DFT results

| Compound | System | Theory | Remark | Result |
|---|---|---|---|---|
| non-crystalline SiO$_{2}$ | one HCl molecule, at one cell's bottleneck, in a ring of 9 Si and 9 O atoms, centred 2.05 Å from the nearest atom of the undisturbed glass, closest contact H to O 1.70 Å | PBE0-D3(BJ) on r²SCAN+rVV10 geometries | not checked against measurements; a learned potential made the glass | barrier to permeation (highest point of the easiest path through the glass, relative to the free gas) 1.25 eV; barrier to diffusion (highest point of the easiest path through the glass, relative to the lowest site) 1.71 eV |
| amorphous SiO$_{2}$ with one OH group per six Si atoms (Si$_{36}$O$_{75}$H$_{6}$ model) | one H2O molecule, at one cell's bottleneck, centred 2.34 Å from the nearest atom of the undisturbed glass, closest contact H to O 2.34 Å | rev-vdW-DF2 on r²SCAN+rVV10 geometries | not checked against measurements; the glass is a bond-switching model; a lower path may be missing | barrier to permeation (highest point of the easiest path through the glass, relative to the free gas) -0.12 eV; barrier to diffusion (highest point of the easiest path through the glass, relative to the lowest site) 0.61 eV |
| OSG network (SiCOH) of composition Si$_{27}$C$_{18}$O$_{45}$H$_{54}$ with 1.5 silicon atoms per CH3 group | one Kr atom, at one cell's bottleneck, centred 1.93 Å from the nearest atom of the undisturbed glass, closest contact Kr to H 2.76 Å | r²SCAN on r²SCAN+rVV10 geometries | not checked against measurements; the glass is a bond-switching model | barrier to permeation (highest point of the easiest path through the glass, relative to the free gas) 0.27 eV; barrier to diffusion (highest point of the easiest path through the glass, relative to the lowest site) 0.35 eV |
| organosilicate glass (SiCOH) with CH2 as a quarter of its bridges (modelled as Si32C16O48H32) | one Ne atom, at one cell's bottleneck, in a ring of 8 Si, 2 C and 6 O atoms, centred 1.51 Å from the nearest atom of the undisturbed glass, closest contact Ne to H 2.34 Å | rev-vdW-DF2 on r²SCAN+rVV10 geometries | not checked against measurements; the glass is a bond-switching model | barrier to permeation (highest point of the easiest path through the glass, relative to the free gas) 0.33 eV; barrier to diffusion (highest point of the easiest path through the glass, relative to the lowest site) 0.41 eV |
| non-crystalline Si$_{4}$O$_{5}$N$_{2}$ | one Ar atom, at one cell's bottleneck, in a ring of 7 Si, 3 N and 4 O atoms, centred 2.16 Å from the nearest atom of the undisturbed glass, closest contact Ar to O 2.50 Å | PBE0-D3(BJ) on r²SCAN+rVV10 geometries | not checked against measurements; a learned potential made the glass | barrier to permeation (highest point of the easiest path through the glass, relative to the free gas) 2.55 eV; barrier to diffusion (highest point of the easiest path through the glass, relative to the lowest site) 2.51 eV |
| organosilicate glass (SiCOH) with one methyl group to each Si (modelled as Si22C22O33H66) | one Ne atom, at one cell's bottleneck, centred 1.44 Å from the nearest atom of the undisturbed glass, closest contact Ne to H 2.37 Å | rev-vdW-DF2 on r²SCAN+rVV10 geometries | not checked against measurements; the glass is a bond-switching model | barrier to permeation (highest point of the easiest path through the glass, relative to the free gas) 0.27 eV; barrier to diffusion (highest point of the easiest path through the glass, relative to the lowest site) 0.36 eV |
| Si$_{28}$B$_{6}$P$_{4}$O$_{75}$ glass (a borophosphosilicate with Si, B and P in the atomic proportions 14:3:2) | one NH3 molecule, at one cell's bottleneck, in a ring of 9 Si, 1 P and 10 O atoms, centred 2.12 Å from the nearest atom of the undisturbed glass, closest contact H to O 1.93 Å | r²SCAN+rVV10 | not checked against measurements; the glass is a bond-switching model; a lower path may be missing | barrier to permeation (highest point of the easiest path through the glass, relative to the free gas) 0.56 eV; barrier to diffusion (highest point of the easiest path through the glass, relative to the lowest site) 1.52 eV; zero-point correction to the barrier to permeation 0.12 eV |
| a-SiOCN containing 11 at.% H (Si$_{40}$O$_{40}$N$_{18}$C$_{10}$H$_{14}$ cell) | one NH3 molecule, at one cell's bottleneck, in a ring of 8 Si, 2 C, 1 N and 5 O atoms, centred 2.22 Å from the nearest atom of the undisturbed glass, closest contact H to N 1.91 Å | PBE0-D3(BJ) on r²SCAN+rVV10 geometries | not checked against measurements; the glass is a bond-switching model | barrier to permeation (highest point of the easiest path through the glass, relative to the free gas) 0.37 eV; barrier to diffusion (highest point of the easiest path through the glass, relative to the lowest site) 1.27 eV |